First-principles data

DFT-r2SCAN predicts that CaMo6Se2S6 [R-3, no. 148] has a ρ of 5.55 g/cc, a decomposition energy ΔE_d (compound minus competing phases) of 33 meV atom⁻¹, a cohesive energy of the solid of 4.86 eV per atom and a DOS at E_F of 0.52 per eV per atom.
a fit to the RPA's screening (on r²SCAN's bands) gives ScAlO3 perovskite [Pnma, no. 62] an inverse screening length of 1.49 Å⁻¹.
PBEsol gives GaN: the GaN(10−10) surface with 1 Ga and 4 H added, structure 790ae8 an energy referenced to the starting point of -0.41 eV.
DFT-PBE predicts that BaCu2 [Fd-3m, no. 227] has a formation energy from the elements of 0.13 eV per atom.
a learned potential, on slabs that it relaxed and DFT didn't gives CsFeF4 [P4/mmm, no. 123] an average surface energy of the equilibrium crystal shape from slabs relaxed with a machine-learned potential rather than DFT of 0.39 J/m², a Wulff area fraction of the main facet family from slabs relaxed with a machine-learning potential but not with DFT of 33 %, a flatness of the Wulff construction from slabs optimized with a machine-learned interatomic potential and not with DFT of 1.53, an elongation of the equilibrium crystal shape from slabs relaxed with a machine-learned potential rather than DFT of 1 and a Wulff shape sphericity (MLIP-relaxed slabs, no DFT relaxation) of 0.90.
DFT-r2SCAN gives the (3 3 1) face of fluorite-type PtAl2 a work function of 4.46 eV.
DFT-r2SCAN predicts that the (0 1 0) face of W7B2 [Cmmm, no. 65] has an E_ads(N) from r2SCAN of -1.51 eV, an E_ads(O) from r2SCAN of -0.68 eV and a r2SCAN adsorption energy of N relative to that of O of -0.83 eV.
DFT-r2SCAN predicts that InO(OH) [Pmn21, no. 31] has a ρ of 6.12 g/cc, a decomposition energy ΔE_d (compound minus competing phases) of -3 meV atom⁻¹ and a cohesive energy of the solid of 4.18 eV per atom. As measured, InO(OH) (Pmn21) has a density of 6.25 g/cm³ (X-ray density).